Simulation summary

We ran r2SCAN with HSE06 band edges on a C-for-O substitution (CO) in Gd2S3-type Y2O3 (Wyckoff site 4c, atomic coordinates 0.13, 0.25, 0.78) (remark: further charges may be stable) and found that its zero phonon line (hole capture at charge +1) is 2.22 eV, its relaxation energy (hole capture at charge +1) is 1.01 eV, its mean phonon energy (hole capture at charge +1) is 64 meV, its lower bound on the Huang Rhys factor (hole capture at charge +1) is 15.6, its classical barrier to nonradiative capture (hole capture at charge +1) is 0.37 eV and its emission peak if radiative (hole capture at charge +1) is 1.22 eV.